Computed values

| Formula | Symmetry | System | Method | Remark | Result | lab value |
|---|---|---|---|---|---|---|
| FeCo2NiAl8 | P4/mmm | P = 4 GPa | PET-MAD-S 1.6 (machine-learned potential) | - | mean atomic volume 14.3 Å^3/atom | - |
| W | Im-3m | - | PBEsol | - | Debye temperature (elastic) 377.5 K | Debye temperature 400 K (calorimetric, low-temperature limit) |
| rutile-type tungsten dioxide | - | - | LDA | - | density of states within about 0.2 eV of the Fermi energy 0.237 states/eV per atom | - |
| WMoN2 | P-3m1 | +2% biaxial strain in the (10-10) plane, other dimensions held | PBEsol | doubtful | E_strain 22.52 meV per atom | - |
| CoFe | Imma | biaxially strained by +0.8% in the (001) plane | MACE-MPA-0 (machine-learned potential) | - | E_strain 1.810 meV per atom; ⟨σ∥⟩ (tension positive) 3.055 GPa | - |
| CoNi2Si6 | Immm | - | LDA | - | mean atomic volume 12.5 Å^3/atom | - |
| lithium indium oxide (LiInO2) | R-3m | - | PBE | - | mean atomic volume 11.3 Å^3/atom | - |
| cadmium pyroantimonate (Cd2Sb2O7) | Fd-3m | uniaxial strain ε = +2% along [001] | PET-OMAD-S (machine-learned potential) | - | mean atomic volume 12.6 Å^3/atom | - |